Task: estimate the r²SCAN result for a neutral missing O atom (site 2 of 4) in NbO8Sc2Ta (C2, monoclinic) (24-atom cell, chemical potentials of the pure elements).
Answer: defect formation energy 6.02 eV

Task: estimate the r2SCAN+rVV10 result for Fe3Li4NbO12 (P2, monoclinic) (remark: not the ground state).
Answer: largest spin moment on one atom 2.360 μB

Q: What does HSE give for a (100) slab of Ba2O4Sc (I4/mmm, tetragonal) (film 6.2 angstroms in thickness)?
A: The calculated band gap is 0.00 eV.

Task: estimate the r²SCAN result for Ta2WMo2Si3 (C2/c).
Answer: lattice constant a 10.99 Å, lattice constant b 9.680 Å and lattice constant c 5.024 Å

Task: estimate the vdW-DF-cx result for S-site Bi in Ge2S2Se8Sn3 (P-3m1, trigonal) (1 out of 6).
Answer: density of states within about 0.4 eV of the Fermi level 0.423 states/eV per atom

Task: estimate the r²SCAN result for W-site Ta in O3W (P2_12_12_1, orthorhombic) (1 out of 8).
Answer: substitution energy -0.28 eV

Q: What does r2SCAN-L give for H6SnSr (R-3, rhombohedral)?
A: The onset of strong absorption (10 per μm) is 3.287 eV, the reflectance at 589 nm is 17.34 %, the refractive index at 589 nm is 2.427, the extinction coefficient at 589 nm is 0.000, the refractive index at 193 nm is 1.849 and the extinction coefficient at 193 nm is 1.730.

Q: What does HSE give for the (010) surface of K2CdSbH (P21/m) (4.8 Å film)?
A: The calculated band gap is 2.02 eV.

Task: estimate the r2SCAN+D3(BJ)-ATM result for ScZrZn3 (Cmcm).
Answer: energy of formation -0.35 eV per atom

Task: estimate the GGA-PBEsol result for cubic Rb2TiF6 (Fm-3m).
Answer: calculated widest gap near the Fermi level 5.173 eV and calculated gap between filled and empty levels 5.173 eV

Q: What does vdW-DF2 give for the (101) surface of Ti4Pt5Zn (P4/mmm) (11.1 Å film) (remark: doubtful: it includes the strain energy of another functional's geometry)?
A: The surface energy is 1.32 J/m².

Q: What does WC give for the (110) surface of NbNi2Al3 (P4/mmm) (8.1 Å film)?
A: The work function is 4.33 eV.

Task: estimate the r²SCAN result for the (10-10) surface of LaNi2Ga (R-3m) (12.0 Å film).
Answer: work function 3.65 eV

Task: estimate the mTASK result for Mo-site Nb (site 2 of 2) in Ba3MoO6 (R-3, rhombohedral) (1 out of 4).
Answer: net spin moment of the cell 1.004 μB and largest spin moment on one atom 0.120 μB

Q: What does HSE03 give for a (100) slab of C3Si2Ti (Imm2, orthorhombic) (film 9.4 angstroms in thickness)?
A: The electron affinity is 3.62 eV.

Task: estimate the PET-OMat-S (machine-learned potential) result for a neutral Sr vacancy in SrZrN2 (R-3m) (52-atom cell, from the pure elements).
Answer: defect formation energy 3.35 eV

Task: estimate the SOGGA result for a neutral In interstitial in Ba3In4Ge2 (C2/m) (27-atom cell, from the pure elements) (remark: doubtful: it includes the strain energy of another functional's geometry).
Answer: defect formation energy 0.83 eV

Q: What does DFT-LDA give for Ge substituting for C (next to 6 Hf) in Hf2Nb2WC5 (R3m) (1 in 20)?
A: The density of states within about 0.4 eV of the Fermi level is 0.295 states/eV per atom.

Q: What does r²SCAN give for a neutral Cd-on-Zn antisite (next to 4 Se) in Cd4Zn2Se5Te (P3m1) (36-atom cell, from the pure elements)?
A: The defect formation energy is -0.09 eV.

Q: What does r2SCAN+D3(BJ) give for a nanosheet of Nb2PtS6 (C2/m, monoclinic) (1L)?
A: The density of states within about 0.2 eV of the Fermi level is 0.133 states/eV per atom.

Q: What does r2SCAN+rVV10 give for a nanosheet of PdTe8TiZr2 (Pm, monoclinic) (1L)?
A: The mean distance to the nearest neighbour is 2.758 Å, the height between the outermost atoms is 3.650 Å, the lattice constant a is 3.933 Å and the lattice constant b is 13.23 Å.

Q: What does r²SCAN give for the (001) surface of LiCaSb (Pnma) (4.1 Å film)?
A: The surface energy is 0.67 J/m².

Task: estimate the r²SCAN result for Zn-site Li in Ni4UZn (F-43m, cubic) (1 out of 4).
Answer: density of states within about 0.4 eV of the Fermi level 1.192 states/eV per atom

Task: estimate the HSE result for neutral antisite Ga on the Sb sublattice (4-fold site) in Ba2GaPd4Sb3 (P-4m2, tetragonal) (30 atoms per supercell).
Answer: density of states within about 0.4 eV of the Fermi level 0.448 states/eV per atom

Task: estimate the r²SCAN result for C-site N in AuCMnY2 (P4/mmm, tetragonal) (1 out of 6).
Answer: density of states within about 0.4 eV of the Fermi level 0.440 states/eV per atom and net spin moment of the cell 0.000 μB

Q: What does BLYP give for As2BGa2Sb (Imm2, orthorhombic)?
A: The mean electron mass is 0.16 electron masses.

Task: estimate the PET-OMAD-S (machine-learned potential) result for the (010) surface of Sr2Bi2O2Se3 (C2/m) (4.1 Å film).
Answer: surface energy 0.44 J/m²

Task: estimate the GGA-PBEsol result for Cd5HgO6 (C2/m) (remark: doubtful: the average over energy may be far from the value at the Fermi level itself, and can even change the other way).
Answer: density of states within about 0.4 eV of the Fermi level 0.291 states/eV per atom

Task: estimate the HSE result for a neutral Ga vacancy (4-fold site) in Ca2Pd4Ga3Sb (P-4m2) (30-atom cell, from the pure elements) (remark: doubtful: it includes the strain energy of another functional's geometry).
Answer: defect formation energy 0.80 eV

Q: What does rVV10 give for a neutral H interstitial in PtZn3 (Pm-3m) (32-atom cell)?
A: The density of states within about 0.4 eV of the Fermi level is 0.263 states/eV per atom.

Q: What does r²SCAN give for the (110) surface of CaLa2Pt2PdSn3 (Amm2) (7.9 Å film)?
A: The work function is 2.96 eV.

Q: What does r2SCAN+rVV10 give for γ-Ti3O5 (C2/c) (remark: doubtful: the average over energy may be far from the value at the Fermi level itself, and can even change the other way)?
A: The density of states within about 0.4 eV of the Fermi level is 0.659 states/eV per atom.